Simulation summary

With r2SCAN+rVV10, we obtain for MnC12N4H8Se2Cl2 [P-1] a hole effective mass along the a axis of 2.5 m_0.
Calculations on trigonal Mg$_2$SBr$_2$ [P$\bar{3}$m1, no. 164] with r2SCAN+rVV10 yield a m$_h$ (∥ ab) of 1.5 m_0 and a hole mass parallel to the c-axis of 5.7 m_0.
With r2SCAN+rVV10, we obtain for triclinic C$_{10}$H$_{20}$N$_6$NiO$_8$S$_2$ [P$\bar{1}$, no. 2] a hole mass along an axis tilted 7° from [101] of 4.7 m_0 and a hole effective mass at 21° from the a axis of 48 m_0.
Calculations on monoclinic C$_4$H$_8$F$_2$O$_6$Pb$_2$S$_2$ [C2/c, no. 15] with r2SCAN+rVV10 yield a hole effective mass along [010] of 2.1 m_0 and a hole mass parallel to the c-axis of 2.2 m_0.
With r2SCAN, we obtain for triclinic PdAuF$_5$ [P$\bar{1}$, no. 2] a hole effective mass at 3° from the a axis of 0.34 m_0, a hole mass along an axis tilted 13° from [01$\bar{1}$] of 2.3 m_0 and a hole mass along an axis tilted 9° from [111] of 10 m_0.
With r2SCAN+rVV10, we obtain for monoclinic Ga$_2$GeCl$_8$ [C2/m, no. 12] a m$_h$* (2° from a*) of 1.6 m_0, a hole effective mass along [010] of 6.8 m_0 and a hole effective mass m$_h$* at 2° from [001] of 7.5 m_0.
Calculations on monoclinic NaPHSe$_3$ [C2/m, no. 12] with r2SCAN yield a hole effective mass along [010] of 0.63 m_0, a hole effective mass at 4° from the a axis of 0.66 m_0 and a hole effective mass at 4° from the normal to the ab plane of 8.8 m_0.
With r2SCAN+rVV10, we obtain for monoclinic Ca$_2$AgBiSe$_4$ [P2/m, no. 10] a hole effective mass along [010] of 0.29 m_0, a hole mass along an axis tilted 7° from [101] of 0.66 m_0 and a hole mass along an axis tilted 7° from [10$\bar{1}$] of 8.7 m_0.
With r2SCAN, we obtain for Na2UTe2O10 [C2/m] a hole effective mass along [010] of 5.5 m_0, a hole effective mass at 15° from the a axis of 19 m_0 and a hole effective mass at 15° from the normal to the ab plane of 44 m_0.
With r2SCAN+rVV10, we obtain for monoclinic Bi$_2$WO$_4$(TeO$_3$)$_2$ [C2/c, no. 15] a hole effective mass at 11° from the a axis of 1.3 m_0, a hole effective mass at 11° from the normal to the ab plane of 1.9 m_0 and a hole effective mass along [010] of 3.6 m_0.
With r2SCAN, we obtain for rhombohedral TlCdF$_3$ (thallium cadmium fluoride) [R3c, no. 161] a m$_h$ (∥ ab) of 3.2 m_0 and a hole mass parallel to the c-axis of 2.3 m_0.
Calculations on rhombohedral KLi$_6$SbO$_6$ [R$\bar{3}$m, no. 166] with r2SCAN yield a m$_h$ (∥ ab) of 1.4 m_0 and a hole mass parallel to the c-axis of 4.7 m_0.
With r2SCAN+rVV10, we obtain for BrCs2I5Ti [I4mm] a m$_h$ (∥ ab) of 0.85 m_0 and a hole mass parallel to the c-axis of 2.1 m_0.
Calculations on Ce2O2BrCl [P4mm] with r2SCAN+U yield a m$_h$ (∥ ab) of 9.5 m_0.
With r2SCAN+U, we obtain for triclinic VSb$_4$O$_{12}$ [P1, no. 1] a m$_h$* (15° from a*) of 8.9 m_0, a hole mass m$_h$ at 15° off the b-axis of 12 m_0 and a hole effective mass at 5° from the normal to the ab plane of 23 m_0.
With r2SCAN+rVV10, we obtain for C6H6ClNO2S [Cc] a hole effective mass at 4° from the a axis of 8.8 m_0 and a hole effective mass along [010] of 16 m_0.